Simulation summary

1. MgZnO2 (P3m1): a fit to the RPA's screening (on r2SCAN's bands) inverse range of the screening 1.36 Å⁻¹
2. CeSi4Sr (#119): r2SCAN energy of formation -0.54 eV/atom
3. ordered In0.75Al0.25P (#215): DD-r2SCANH with spin-orbit coupling excess of the least direct gap over the band gap by DD-r2SCANH 0.00 eV
4. Ni4Sr3Zn4 (#217): r2SCAN bulk modulus 68 GPa